- TlBiO2(NO3)2 (I212121, No. 24): HSE06 computed band gap 2.71 eV
- Ac2ThN2 (P-3m1, No. 164): r2SCAN computed band gap 0.00 eV
- LaRhGe (Pnma, No. 62): r2SCAN computed band gap 0.00 eV
- ZnSe (zinc selenide) (P4/nmm, No. 129): DD-RSH-CAM with spin-orbit coupling computed band gap 3.16 eV [observed: ZnSe (phase not stated): band gap = 2.81 eV (0 K value from Varshni fit)]